DFT results

Compound, Space group, System, Method, Remark, Density of states N(E) averaged over approximately E_F ± 0.4 eV [states/eV per atom]
TaMn4Ru, F-43m, "neutral Ta-on-Ru antisite defect (Ta(Ru)), 24-atom supercell", MN15-L, "doubtful: the average over energy may be far from the value at the Fermi level itself, and can even change the other way", 1.037